Calculated properties

Compound & Symmetry & System & Functional & Result \\
\hline
TiNbRu$_{2}$ & P4/mmm & shear strain of +3.6% between the [100] and [001] directions & PET-OMAD-S (machine-learned potential) & energy relative to the unstrained cell 4.704 meV/atom; shear stress 2.837 GPa \\
α-NaFeO2-type SrHfN$_{2}$ & - & +1% isotropic strain within the (0001) plane & LDA & energy relative to the unstrained cell 3.437 meV/atom; mean in-plane stress, positive in tension 3.893 GPa \\